| formula | symmetry | system | theory | remark | result |
|---|---|---|---|---|---|
| Si | Fd-3m, cubic | Zr interstitial at the Lomer dislocation, Burgers vector 1/2⟨110⟩, line along ⟨110⟩, glide plane (001), core structure: 5/7 ring, one defect per 15.4 Å of line | dielectric-dependent r2SCAN hybrid on r2SCAN geometries | the same calculation in r2SCAN missed its lab check; may be much too strong, as the cell's other dislocations add to the shear; the crystal between the cell's cores is strongly sheared | Eb to the dislocation (Eb > 0 attractive), EF at midgap, q_core = 0, q_bulk = +1 1.86 eV |
| GaAs | F-43m, cubic | Zn interstitial at the perfect screw dislocation, Burgers vector 1/2⟨110⟩, line along ⟨110⟩, core structure: glide set, reconstructed with a double period, one defect per 16.0 Å of line | HSE06 on r2SCAN geometries | the same calculation in r2SCAN missed its lab check in Si | dislocation binding energy for a Fermi level 0.17 eV above the valence band maximum, positive if attractive 1.14 eV; dislocation binding energy for a Fermi level 1.16 eV above the valence band maximum, positive if attractive 2.37 eV |